DFT results

gate stack of 2 nm HfO₂ on 1.25 nm SiO₂ with isolated Zr dopants in the HfO₂ by HSE06 trap levels in a multiphonon trap-assisted tunnelling and Tsu-Esaki device model → log10 of the gate leakage current density in A/cm² -2.74